Calculated properties

compound  symmetry  case  method  remark  result
Ce<sub>2</sub>N<sub>2</sub>Se  P-3m1, No. 164  -  DD-RSH-CAM  -  theoretical band gap 2.23 eV
Ta<sub>2</sub>MoWC<sub>3</sub>  R3m, No. 160  -  PET-OMat-S (machine-learned potential)  -  lowest optical phonon frequency at Γ (imaginary shown as negative) 48.46 cm^-1
NaLa<sub>2</sub>TaS<sub>2</sub>O<sub>4</sub>  P1, No. 1  -  r²SCAN  -  max. Γ phonon freq. (computed cell) 681.7 cm^-1
LaZn<sub>3</sub>Si  I4mm, No. 107  in the unit cell of LaZn<sub>3</sub>Al  r²SCAN  -  theoretical band gap 0.00 eV
CaAu<sub>2</sub>Si  R-3m, No. 166  in the unit cell of CaCu<sub>2</sub>Si  HSE06  -  theoretical band gap 0.00 eV
NiPd<sub>3</sub>Ag  C2/c, No. 15  -  PBEsol  doubtful: it relaxed to a cell whose proportions differ from the given one's by over 8%  atomic volume 14.2 Å^3/atom
PtCoO<sub>2</sub>  R-3m, No. 166  under 15 GPa  LAK  -  DOS near E<sub>F</sub> (about ±0.2 eV) 0.112 states/eV per atom
Ba2Pb2As2O  I4/mmm  on the lattice of Ba2Ca2As2O  LDA  -  DOS near E<sub>F</sub> (about ±0.2 eV) 0.124 states/eV per atom